DFT results

According to DFT-r2SCAN, monoclinic BiSiF₇ (#4) has a mh* (18° from c*) of 1.3 mₑ, a mh* (∥ b) of 2.8 mₑ and a hole effective mass mh* at 18° from [100] of 10 mₑ.
At the DFT-r2SCAN level, Sc5Ru4Sn (P4/mmm) shows an optical reflectivity R at 450 nm of 43 %, an optical reflectivity R at 550 nm of 48 %, an optical reflectivity R at 633 nm of 49 % and an optical reflectivity R at 650 nm of 49 %.
At the r²SCAN+rVV10 level, triclinic C₂₄H₁₆Br₄Cu₂FeN₈ (#2) shows a pressure coefficient of the band gap dE_g/dP of 7.0 meV/GPa, a theoretical change in band gap per unit volumetric strain of -0.13 eV, a theoretical rate of change of the minimum vertical gap with the natural logarithm of volume of -0.40 eV and an inverse volume compressibility of 18.3 GPa.
At the DFT-r2SCAN level, ilmenite CdTiO3 (R-3) shows a mean Bader effective charge QB of Cd of 1.36 e, a mean Bader effective charge QB of Ti of 2.32 e and a mean Bader effective charge QB of O of -1.23 e.
According to r²SCAN+rVV10, Sr4NCl5 (C2/m) has an enthalpy of formation of -2.37 eV per atom.
According to DFT-r2SCAN, monoclinic Fe₆Rh₅Pt (#10) has a magnitude of the Fe spin magnetic moment with spin-orbit coupling of 3.38 Bohr magnetons, a magnitude of the Rh spin magnetic moment with spin-orbit coupling of 1.06 Bohr magnetons, a magnitude of the Pt spin magnetic moment with spin-orbit coupling of 0.49 Bohr magnetons and a total spin moment M_spin with spin–orbit coupling (SOC) of 25.37 μB per formula unit.
According to DFT-r2SCAN, Cu6TiGeS8 (F-43m) (remark: metallic, and in good metals electrons carry most of the heat) has a Pugh's ratio B/G of 3.79, a longitudinal wave speed cL of 5.18 km/s, a shear wave velocity of 2.29 km/s, an average elastic wave velocity vm of 2.58 km/s, a T_Debye of 292 K and a minimum phonon thermal conductivity of 0.79 W/mK.
At the r²SCAN+U level, La2FeSbO7 (Imma) shows a magnitude of the Fe spin magnetic moment with spin-orbit coupling of 4.04 Bohr magnetons.
At the DFT-r2SCAN level, cubic YHfAl₄ (#216) shows a density of states at the Fermi level of 0.27 per eV per atom.
According to r²SCAN+U, orthorhombic CoPt₃O₆ (#65) has an enthalpy of formation of -0.87 eV per atom.
According to DFT-r2SCAN, Cu3ScS3 (R-3) has a me* (∥ ab) of 1.3 mₑ and an electron mass parallel to the c-axis of 0.90 mₑ.
According to DFT-r2SCAN, rhombohedral Mg₄PdAg₂ (#166) has a Drude plasma frequency of 6.10 eV, an rms Fermi velocity ⟨v_F²⟩^(1/2) of 8.62 ×10⁵ m/s, a ρ0λ product of 12.1 ×10⁻¹⁶ Ω m², a minimum plasma frequency of 5.25 eV, a largest principal value of ωp of 6.48 eV and a ρλ product along the best axis of 11.3 ×10⁻¹⁶ Ω m².
According to r²SCAN+rVV10, Sn3Bi2 (Immm) has a mean Bader effective charge QB of Sn of 0.08 e and a mean Bader effective charge QB of Bi of -0.12 e.
At the r²SCAN+rVV10 level, monoclinic PSe₃Cl (#4) shows an electron DOS mass mde of 0.96 mₑ, a 300 K effective density of conduction-band states NC of 2.4e+19 per cm³, an energy separation to the next conduction band of 0.35 eV, a hole eff. mass of 1.6 mₑ, a DOS effective mass m*_DOS (holes) of 4.3 mₑ and a NV (300 K) of 2.2e+20 per cm³.
According to DFT-r2SCAN, monoclinic Sr₈PdGa₂ (#12) has an enthalpy of formation of -0.25 eV per atom.
At the DFT-r2SCAN level, tetragonal HfPt₉Al₂ (#123) shows a density of states at the Fermi level of 0.53 per eV per atom.
At the r²SCAN+U level, orthorhombic Cs₂CeInBr₆ (#59) shows an energy above the convex hull of 40 meV per atom and a density of 3.71 g/cc.
At the r²SCAN+rVV10 shifted to the HSE06 gap level, triclinic C₁₇H₁₄N₂O (#2) shows a refractive index at 589 nm at 47° to the c axis of 1.60, a principal refractive index at 589 nm (35° from b) of 1.93 and a n (λ = 589 nm, E at 36° to a) of 2.10.
At the DFT-r2SCAN level, tetragonal RhAu₂Zn₅ (#139) shows an enthalpy of formation of -0.28 eV per atom.
According to DFT-r2SCAN, triclinic Ag₄Au₇Ga (#2) has a 4d-projected electron count per Ag site in the occupied bands of 9.9, a normalized first moment of the occupied Ag 4d projected density of states about EF of -4.48 eV, a 5d-projected electron count per Au site in the occupied bands of 9.7, a normalized first moment of the occupied Au 5d projected density of states about EF of -4.41 eV, a 4s-projected electron count per Ga site in the occupied bands of 1.5 and a normalized first moment of the occupied Ga 4s projected density of states about EF of -6.28 eV.
According to DFT-r2SCAN, tetragonal BaGa₃Sn (#107) has a dNN(Ga–Ga) of 2.66 angstrom, a closest Ga–Sn contact distance of 2.76 angstrom and a closest Ba–Ga contact distance of 3.53 angstrom.
At the DFT-r2SCAN level, rhombohedral Hf₃CuZn₈ (#160) shows a total spin moment M_spin with spin–orbit coupling (SOC) of 1.85 μB per formula unit.
According to DFT-r2SCAN, rhombohedral LaCe₃Ac₄N₈ (#166) has a closest Ce–N contact distance of 2.56 angstrom, a closest La–N contact distance of 2.63 angstrom and a closest Ac–N contact distance of 2.70 angstrom.
At the DFT-r2SCAN level, cubic Cu₃MnSe₄ (#215) shows a μ_0M_s of 0.13 T and an electron spin polarisation at εF of 100 %.
According to DFT-HSE06, NaTlBaO3 (C2/c) has a theoretical bandgap of 2.41 eV.
According to DFT-r2SCAN, tetragonal ScZr₃In₄ (#123) has an enthalpy of formation of -0.47 eV per atom.
According to DFT-r2SCAN, La8Co2Ni (Cm) has a density of states at the Fermi level of 1.00 per eV per atom.
At the DFT-r2SCAN level, TlCr(SeO4)2 (P-3) shows a me* (∥ ab) of 3.0 mₑ and an electron mass parallel to the c-axis of 5.1 mₑ.
At the DFT-r2SCAN level, monoclinic TlAg₂RuF₈ (#10) shows a magnitude of the Ru spin magnetic moment with spin-orbit coupling of 1.42 Bohr magnetons.
According to DFT-r2SCAN, cubic BaRuGa₃ (#221) has a Fermi-level DOS projected onto Ba 5d orbitals (per eV per Ba atom) of 1.09, a Fermi-level DOS projected onto Ru 4d orbitals (per eV per Ru atom) of 0.84, a Fermi-level DOS projected onto Ga 4s orbitals (per eV per Ga atom) of 0.004 and a Fermi-level DOS projected onto Ga 4p orbitals (per eV per Ga atom) of 0.26.
At the DFT-r2SCAN level, orthorhombic NaMg₂IO₆ (#58) shows an average Bader volume of Na of 8.3 Å3, an average Bader volume of Mg of 4.9 Å3, an average Bader volume of I of 8.2 Å3 and an average Bader volume of O of 14.7 Å3.
At the DFT-r2SCAN level, hexagonal Ru₃Rh (#194) shows a real dielectric function ε1(633 nm) of -0.01 and an optical dielectric constant (imaginary part, 633 nm) of 55.